A surface Ta atom (bonded to H and 10 Ta; level with the adsorbate-free surface's top heavy atom; one of 4 alike) beside reacted SiH4 (split into SiH (on Ta) and 3 × H (on Ta)) on adsorbate-free Ta(110) (adsorbate coverage of 0.81 per nm²) was studied in r²SCAN+rVV10 (remark: other products may be lower), where its bond distance R(Ta–H) equals 1.99 angstrom, its smallest bond length d(Ta–Ta) equals 2.78 angstrom and its largest bond length d(Ta–Ta) equals 3.30 angstrom.